Computed values

Within r²SCAN, germanium diffusion via vacancies in Mo₃Si (trimolybdenum silicide) (space group Pm3̄n) (on the Mo sublattice, in a pair with one Mo vacancy) is found to have a QTAIM (Bader) net atomic charge of Ge at the saddle point of -0.44 e, a magnetic moment of Ge at the transition state of 0 Bohr magnetons, a V_rel (saddle point) of -2.6 Å^3, a minimum Ge-Mo distance at the transition state of 2.44 Å and a minimum Ge-Si distance at the transition state of 2.55 Å.
Within r²SCAN on r²SCAN+rVV10 geometries, a surface Ge atom (bonded to 3 Ge, and to Cl of the adsorbate; 0.6 Å below the adsorbate-free surface's top heavy atom; one of 2 alike) beside the adsorbed product of the step TiCl4 → TiCl3* + Cl* on bare Ge(100) slab with p(2×2) dimer buckling (surface coverage 0.78 nm⁻²) (remark: the product may have lower forms) is found to have a ground-state q_Bader(Ge) of 0.44 e, a net Bader charge of the core-ionized germanium atom, core-hole charge included of 0.19 e and a spread of the Ge 3d5/2 initial-state shifts across like atoms (highest minus lowest) of 0.19 eV.
Ge on Ir's site in IrO2 (space group P42/mnm) was studied in r²SCAN, where its Ge Bader charge equals 2.52 e, its local magnetic moment on Ge equals 0 Bohr magnetons, its relaxation volume equals -3.6 Å^3 and its shortest germanium-oxygen distance equals 1.91 Å.
Within r²SCAN, an extra Ge atom in amorphous SiO2 with one OH group to six Si (charge +2, mean over cells' lowest sites) (remark: the glass is a bond-switching model) is found to have a net Bader charge of Ge of 1.44 e and a net spin magnetization of 0.0 Bohr magnetons.
The point defect Ge_Zn in cubic zinc selenide (charge +2, atom: Ge with 4 Se at 2.41 Å, part of the defect) was studied in r²SCAN, where its Ge Bader charge q (ground state) equals 0.99 e.
Within r²SCAN, Ga on Al's site next to Ge on Al's site in α-Al2O3 (space group R-3c) (charge -1, atom: Ge with 6 O at 2.07 to 2.30 Å, part of the defect) is found to have a Ge Bader charge q (ground state) of 1.36 e.
Within r²SCAN, the Si_Y–Ge_Y center in cubic yttrium oxide (space group Ia3̄) (charge +2, on the Y site with 6 O at 2.25 to 2.33 Å, atom: Ge with 4 O at 1.78 to 1.82 Å, part of the defect) is found to have a Ge Bader charge q (ground state) of 2.40 e.
The point defect Ge_Zr in ZrN (zirconium nitride) (space group Fm3̄m) was studied in r²SCAN, where its Ge Bader charge equals 1.09 e, its local magnetic moment on Ge equals 0 Bohr magnetons, its relaxation volume equals 1.5 Å^3 and its shortest germanium-nitrogen distance equals 2.30 Å.
Within r²SCAN on r²SCAN+rVV10 geometries, a Ge atom (in GeH3; bonded to 3 H, and to O of the surface) of reacted GeH4 (split into GeH3 (on O) and H (on Zn)) on bare wurtzite ZnO(10-10) (coverage 0.75 per nm²) (remark: other products may be lower) is found to have a ground-state q_Bader(Ge) of 1.58 e, a net Bader charge of the core-ionized germanium atom, core-hole charge included of 1.63 e and a screening electrons gained by the adsorbate with the core hole (Bader count, which overstates charge transfer) of 0.38.
Within r²SCAN, Ge migration by the interstitial mechanism in MoC (space group P-6m2) is found to have a QTAIM charge of Ge in the ground-state configuration of -0.04 e, a local magnetic moment on Ge in the most stable configuration of 0 Bohr magnetons, a ΔV_rel (ground state) of 16.0 Å^3, a shortest Ge–C interatomic distance in the most stable configuration of 2.01 Å and a shortest Ge–Mo interatomic distance in the most stable configuration of 2.27 Å.
One extra Ge atom in IrSi (iridium monosilicide) (space group Pnma) (having replaced one Si by kick-out, that Si pushed off its site) was studied in r²SCAN, where its Ge Bader charge equals 0.46 e, its local magnetic moment on Ge equals 0 Bohr magnetons, its relaxation volume equals 17.2 Å^3, its shortest germanium-iridium distance equals 2.41 Å and its shortest germanium-silicon distance equals 2.42 Å.
Within r²SCAN on r²SCAN+rVV10 geometries, a surface Ge atom (bonded to 3 Si, and to C of the adsorbate; 1.9 Å below the adsorbate-free surface's top heavy atom) beside reacted GaEt3 (split into C4H10ClGa (with Cl from the slab, on Cl) and C2H5 (on Ge)) on Cl/Si₀.₅Ge₀.₅(100)-(2×1) with two Cl per dimer, one on each atom (surface coverage 0.82 nm⁻²) (remark: one random arrangement of the alloy; other products may be lower) is found to have a ground-state q_Bader(Ge) of 0.23 e and a net Bader charge of the core-ionized germanium atom, core-hole charge included of -0.43 e.